Calculated properties

We ran DFT-HSE06 on Ga₄GeS₄ (Pa3̄, cubic) and found that its calculated band gap is 2.97 eV.

We ran DFT-HSE06 on LiCoF4 (Cmmm) and found that its calculated band gap is 4.19 eV.

We ran DFT-HSE06 on ScSO₄Cl (P4/nmm, tetragonal) and found that its calculated least direct gap is 6.20 eV.

When KH2PO4 (Fdd2) is calculated with DFT-r2SCAN, the largest coupling of a longitudinal thickness vibration is 0.2 %, the largest longitudinal piezoelectric strain coefficient is 2.1 pC/N, the largest longitudinal piezoelectric stress coefficient is 0.08 C/m², the largest transverse coefficient e31,f of a clamped film is 0.11 C/m², the largest longitudinal piezoelectric voltage coefficient is 51.9 mV m/N and the largest harvesting figure e31,f²/ε is 0.3 GPa.